Simulation summary

Within HSE06, In7 Te1 [Fm$\bar{3}$m] (under uniaxial strain of +0.8% in the [111] direction) is found to have a calculated bandgap of 0.00 eV. Within PET-OMat-S (machine-learned potential), CdHgV2O6 [P1] (P1 order with 50% unlike pairs) is found to have a volume of 19.9 Å^3/atom. Hf1 Mo2 Sn1 [P2$_{1}$/m] was studied in PET-OMat-S (machine-learned potential), where its Hill-averaged shear modulus G$_{H}$ equals 52.29 GPa, its Hill Young's modulus E$_{H}$ equals 141.0 GPa, its isotropic Poisson ratio (VRH) equals 0.348, its polycrystalline longitudinal sound velocity equals 4.567 km s⁻¹, its polycrystalline transverse sound velocity equals 2.204 km s⁻¹ and its Debye temperature (elastic) equals 277.1 K. Cr1 Fe1 Ru2 Ta2 [C2/m] (under uniaxial strain of +1.5% in the [100] direction) was studied in MS-B86bl (remark: doubtful), where its DOS within ~0.2 eV of E$_{F}$ equals 1.016 states/eV per atom, its electron spin polarization in an energy window around E$_{F}$ equals -12.91 % and its largest single-site spin moment (m$_{max}$) equals 2.151 μ_B. Bi1 In1 S3 [R3m] was studied in HSE06+D3, where its calculated density equals 5.728 g/cm^3, its mean distance to the closest neighbouring atom equals 2.649 Å, its unit-cell parameter a equals 3.896 Å, its c equals 27.79 Å and its mean distance between the S site and its first-shell neighbors equals 2.747 Å. Within PBEsol, InBi3Se2Te4 [Imm2] is found to have a ΔH$_{f}$ of -0.12 eV/atom. Cr1 Pd3 [I4/mmm] (under an applied pressure of 10 GPa) was studied in LAK, where its calculated bandgap equals 0.00 eV. Ba1 Mg2 O7 Si2 [C2/c] was studied in LDA, where its calculated lowest direct bandgap equals 4.680 eV. AgGaSO [P1] (P1 order with 60% unlike pairs) was studied in HSE06 (remark: doubtful: a label or description may not fit the structure that was computed), where its photon energy at which the absorption coefficient reaches 10 μm⁻¹ equals 3.687 eV, its reflectance at 589 nm equals 17.10 %, its refractive index at 589 nm equals 2.410, its k at 589 nm equals 0.001, its refractive index at 193 nm equals 2.384 and its k at 193 nm equals 1.135. Within LDA, Mg2TaN3 [C2/c] (+1.5% uniaxial strain along [010], other dimensions held) is found to have a harmonic average of the effective mass of holes over crystal directions of 0.598 m_e. Within SOGGA, O1 Se2 Si1 Sr1 [P2$_{1}$2$_{1}$2$_{1}$] is found to have a ΔH$_{f}$ of -1.80 eV/atom. Within PBEsol+D3(BJ), Sr3Al2O6 [I4/mmm] (-1.2% biaxial strain in the (100) plane) is found to have a harmonic average of the effective mass of holes over crystal directions of 1.046 m_e. Mo1 Rh1 [Amm2] was studied in PBEsol, where its ΔH$_{f}$ equals -0.10 eV/atom. Ag1 Li3 Ni4 Sc8 [I4/mmm] was studied in r²SCAN, where its ΔH$_{f}$ equals -0.24 eV/atom. BaPbNCl [Pmm2] (at 3 GPa) was studied in r²SCAN, where its DOS within ~0.2 eV of E$_{F}$ equals 0.226 states/eV per atom and its average electron speed at the Fermi level equals 4.113 10⁵ m/s. Within HSE06+D3(BJ), ordered SnVS$_{0.5}$Se$_{3.5}$ [P3m1] (with the lattice vectors of Ti$_{2}$V$_{2}$SSe$_{7}$) is found to have a calculated bandgap of 0.00 eV. orthorhombic KAlO$_{2}$ (ε$_{biax}$ = +1.6% in the (001) plane) was studied in HSE06 (remark: doubtful), where its harmonic average of the effective mass of holes over crystal directions equals 3.968 m_e. Ag1 Al3 Cd4 [P4/mmm] was studied in vdW-DF3-opt1, where its DOS within ~0.2 eV of E$_{F}$ equals 0.371 states/eV per atom. Within PBEsol, CuInW2Se8 [C2/c] is found to have a calculated density of 7.286 g/cm^3, a mean distance to the closest neighbouring atom of 2.440 Å, a unit-cell parameter a of 11.35 Å, a b lattice parameter of 15.18 Å, a c of 6.235 Å and a conventional-cell β of 91.23 degrees. NaBrF2 [R-3m] (at 15 GPa) was studied in PBEsol+D3 (remark: doubtful: the gap is so narrow that the bands may be inverted), where its harmonic average of the effective mass of holes over crystal directions equals 0.760 m_e. Within r²SCAN, Al1 Ni4 Ru3 [Pmmm] (+1.5% biaxial strain parallel to (001), zero out-of-plane strain) is found to have a DOS within ~0.2 eV of E$_{F}$ of 1.170 states/eV per atom, a ΔE vs. the undeformed cell of 8.394 meV/atom and a direction-averaged in-plane stress σ$_{ip}$ (positive for tension) of 7.447 GPa. Within r²SCAN, Ca1 O3 Zn2 [Pmmn] is found to have a volume of 11.5 Å^3/atom. Within r²SCAN, TaNb2W4Cu [R-3m] is found to have a DOS within ~0.2 eV of E$_{F}$ of 0.558 states/eV per atom, a Hill-averaged shear modulus G$_{H}$ of 87.11 GPa, a Hill Young's modulus E$_{H}$ of 233.2 GPa, a C$_{11}$ of 370.8 GPa, a C$_{12}$ of 191.2 GPa and a C$_{13}$ of 161.5 GPa. Ca1 Mg1 Pd2 Si2 [P$\bar{3}$m1] (under uniaxial strain of +1% in the [11$\bar{2}$0] direction) was studied in PET-OMAD-S (machine-learned potential), where its ΔE vs. the undeformed cell equals 0.950 meV/atom and its longitudinal stress in uniaxial tension (+) or compression (−) equals 1.675 GPa.